{"formula": "monoclinic hafnium oxide", "sg": "#14", "case": "Mg_i, charge +2", "xc": "DFT (PBEsol)", "smallest eigenvalue of the on-site force-constant matrix of Mg [eV/Å²]": 5.6, "on-site force constant of Mg along the intermediate principal axis [eV/Å²]": 19.3, "Mg self-force constant along the stiffest principal axis [eV/Å²]": 27.4}
{"formula": "carbon", "sg": "#227", "case": "Mg_i, charge -2", "xc": "HSE06 hybrid DFT", "remark": "from a small supercell, whose images affect the defect strongly", "smallest eigenvalue of the on-site force-constant matrix of Mg [eV/Å²]": 24.3, "on-site force constant of Mg along the intermediate principal axis [eV/Å²]": 31.7, "Mg self-force constant along the stiffest principal axis [eV/Å²]": 45.2}